First-principles data

GaAl₂P₃ (space group Cc)
functional: hybrid DFT (HSE06)
computed band gap: 2.31 eV

Sc₃In₂Al₃N₈ (space group P2/m), Nᵢ⁰ defect, 32-atom cell, from the pure elements
functional: vdW-DF2
remark: doubtful: it includes the strain energy of another functional's geometry
defect formation energy: 4.35 eV

ScHfPt (space group Pnma), Va_Pt⁰ defect, 24-atom cell, from the pure elements
functional: hybrid DFT (HSE06)
remark: doubtful: it includes the strain energy of another functional's geometry
defect formation energy: 4.78 eV

HfIrAl₅ (space group P4/mmm), Nb_Hf defect, 1 in 4
functional: r²SCAN+SOC
substitution energy: 0.62 eV

Sc₆ZnBi₂ (space group P6̄2m)
functional: SevenNet-l3i5 (machine-learned potential)
volume: 23.9 Å³/atom

InAl3N4 (space group P21)
functional: GW (G0W0 from r²SCAN)
computed widest gap near the Fermi level: 4.007 eV
computed gap between filled and empty levels: 4.007 eV

PtCu₃ (space group R3̄m)
functional: DFT (r2SCAN)
lattice constant a: 2.659 Å
lattice constant c: 49.85 Å
density: 12.59 g/cm³
mean distance to the nearest neighbour: 2.561 Å
shortest distance between two atoms: 2.504 Å

TiFeCo₄ (space group F4̄3m), Au_Co defect, 1 in 16
functional: MACE-MPA-0 (machine-learned potential)
substitution energy: 1.02 eV

cubic perovskite thallium manganese chloride (space group Pm3̄m), Va_Cl⁰ defect, 30-atom cell, from the pure elements
functional: DFT (r2SCAN)
defect formation energy: 4.31 eV

LaHBr₂ (space group P6₃/mmc), two-dimensional structure, 2 layers
functional: vdW-DF2
computed band gap: 3.31 eV

Ti₄V₂Co₅Ir (space group Cm)
functional: DFT (r2SCAN)
energy of formation: -0.44 eV/atom

Ca₂MnI₆, two-dimensional structure
functional: DFT (LDA)
electron affinity: 4.14 eV

SnB₂O₃F₂ (space group P31m), two-dimensional structure, 3 layers
functional: optB86b-vdW
remark: doubtful
work function: 10.29 eV

tetragonal yttrium disilicide, Al_Si defect, 1 in 20
functional: DFT (r2SCAN)
substitution energy: -0.18 eV

(112̄0)-oriented SrPdNiZn surface (space group R3m), 4.3 Å film
functional: hybrid DFT (HSE06)
remark: doubtful: it includes the strain energy of another functional's geometry
surface energy: 0.98 J/m2

LaGe₂TaO₈ (space group I4̄), Al_Ge defect (site 1 of 2), 1 in 4
functional: DFT (r2SCAN)
substitution energy: -1.39 eV